Formula	Space group	Case	Functional	IP [eV]
Rb2HgO2(101) surface	I4/mmm, No. 139	outermost layer Rb, subsurface O, from the bulk band edges	HSE	4.0